{"compound": "monoclinic ZrO2", "system": "nearest-neighbor Nb(Zr)–C(O) pair, charge -2, spin 1/2, on the O site with 4 Zr at a mean 2.21 Å, about C1 symmetry, nucleus: Nb with 1 C at 2.02 Å and 6 O at 2.10 to 2.33 Å, part of the defect and with the most spin", "method": "PBEsol on HSE06 geometries", "remark": "not checked against measurements; the sign means little, as η is near 1", "⁹³Nb quadrupolar coupling constant (CQ) [MHz]": 100}